DFT results

r2SCAN+rVV10 run on Li2 Se4 Sn1 Zn1 (space group Pc) finished: formation energy = -0.93 eV per atom
r2SCAN run on Ba4 Lu6 O13 (space group Iba2) finished: formation energy = -3.45 eV per atom
r2SCAN+U run on F8 Li1 Sr1 Ta1 (space group I-4), nonmagnetic calculation finished: formation energy = -3.67 eV per atom
r2SCAN run on Cu1 Te2 Tm1 (space group P3m1) finished: formation energy = -1.02 eV per atom
HSE06 run on Al2 Ga4 O9 (space group P-3c1) finished: formation energy = -2.33 eV per atom
r2SCAN run on Ag11 Sr3 (space group Immm) finished: formation energy = -0.19 eV per atom
r2SCAN run on Co1 Fe1 Ho1 (space group Imma) finished: formation energy = -0.14 eV per atom
r2SCAN run on F6 Ni1 V1 (space group R-3) finished: formation energy = -2.81 eV per atom
r2SCAN run on B2 caesium bromide finished: formation energy = -2.02 eV per atom; vs experiment: formation enthalpy -406 kJ/mol (298 K)
r2SCAN run on strontium gallate (space group P21/c) finished: formation energy = -2.46 eV per atom
r2SCAN run on C2 Ti1 V1 (space group R-3m) finished: formation energy = -0.74 eV per atom
PBE0 run on BaLu2O4 (space group Cmcm) finished: formation energy = -3.35 eV per atom